DFT results

r²SCAN-L predicts that Bi2 K2 S1 Sc2 (I4/mmm) has a density of electronic states g(E) within roughly 0.2 eV on either side of the Fermi level of 0.195 states/eV per atom.
DFT-PBEsol gives Br4 Cd1 Ti2 (C2/m) (remark: doubtful) an a-axis length of 18.89 Å.
MS2 gives SrWPO2 (P4/mmm) (at 4 GPa) a density of electronic states g(E) within roughly 0.2 eV on either side of the Fermi level of 0.250 states/eV per atom.
PET-OMat-S (machine-learned potential) gives Mo2CrMn3 (R-3m) a C$_{44}$ of 72.57 GPa, a Voigt-Reuss-Hill Poisson ratio ν$_{VRH}$ of 0.361, a longitudinal acoustic velocity (polycrystalline average) of 6.276 km s⁻¹, a transverse wave speed c$_{T}$ in a polycrystalline solid of 2.928 km s⁻¹ and a Debye temperature from elastic wave velocities of 422.7 K.